rev-vdW-DF2 gives PH2(a) → PH(a) + H(a) on the Ru(0001) facet (remark: the saddle is mainly another motion than the bond's breaking) a d_TS(P-H), breaking bond of 1.45 Å, a transition-state imaginary-mode wavenumber with immobile slab atoms, sign dropped of 131 cm⁻¹, a net QTAIM charge on the adsorbate in the transition state of -0.07 e and an E_ZPE(TS) − E_ZPE(IS) of 0.09 eV.
rev-vdW-DF2 predicts that PH* → H* + P* on the Si-terminated IrSi(011) surface (b < a < c setting) has a d_TS(P-H), breaking bond of 2.00 Å, a transition-state imaginary-mode wavenumber with immobile slab atoms, sign dropped of 287 cm⁻¹, a net QTAIM charge on the adsorbate in the transition state of -0.28 e and an E_ZPE(TS) − E_ZPE(IS) of -0.07 eV.
rev-vdW-DF2 gives PH3(a) → PH2(a) + H(a) on the Rh(111) facet (remark: the saddle is mainly another motion than the bond's breaking) a d_TS(P-H), breaking bond of 1.44 Å, a transition-state imaginary-mode wavenumber with immobile slab atoms, sign dropped of 87 cm⁻¹, a net QTAIM charge on the adsorbate in the transition state of 0.24 e and an E_ZPE(TS) − E_ZPE(IS) of -0.03 eV.